DFT results

We ran PBEsol on a (010) slab of Ca2 In1 Ir2 Sn3 [No. 8] (t_film = 8.7 Å) and found that its surface energy is 1.20 J/m².
When the (110) surface of IrRh4 [I4/m] (8.5 Å film) is calculated with PET-OMAD-S (machine-learned potential), the surface energy is 2.75 J/m².
When a (100) slab of Ba1 Ga1 Zn3 [No. 107] (t_film = 4.5 Å) is calculated with HSE06 (remark: doubtful: it includes the strain energy of another functional's geometry), the surface energy is 0.75 J/m².
We ran HSE06 on a (101) slab of Ni1 Zn4 Zr5 [No. 123] (t_film = 9.6 Å) (remark: doubtful: it includes the strain energy of another functional's geometry) and found that its surface energy is 1.80 J/m².
We ran MS0 on a (10-10) slab of Ca1 Ir1 Sn1 [No. 189] (t_film = 12.4 Å) (remark: doubtful: it includes the strain energy of another functional's geometry) and found that its surface energy is 1.23 J/m².
When the (110) surface of CsBr2 [I4/mmm] (13.8 Å film) is calculated with MS1 (remark: doubtful: it includes the strain energy of another functional's geometry), the surface energy is 0.07 J/m².
When a (110) slab of Ge2 Zn2 Zr1 [No. 63] (t_film = 11.2 Å) is calculated with PET-OMAD-S (machine-learned potential), the surface energy is 1.48 J/m².
We ran CHGNet 0.3.0+D3(BJ) (machine-learned potential) on the (11-20) surface of InAl3PAs3 [P3m1] (10.1 Å film) and found that its surface energy is 0.55 J/m².
When a (10-11) slab of O6 Os2 Sr1 [No. 162] (t_film = 6.8 Å) is calculated with r2SCAN, the surface energy is 0.72 J/m².
We ran PBEsol on a (100) slab of Br2 Li4 O1 [No. 139] (t_film = 3.9 Å) and found that its surface energy is 0.36 J/m².
We ran WC on the (110) surface of Ta2AuAl [P4mm] (4.0 Å film) (remark: doubtful: it includes the strain energy of another functional's geometry) and found that its surface energy is 2.18 J/m².
When the (11-20) surface of SnHgS2 [P-3m1] (5.4 Å film) is calculated with TM (remark: doubtful: it includes the strain energy of another functional's geometry), the surface energy is 0.51 J/m².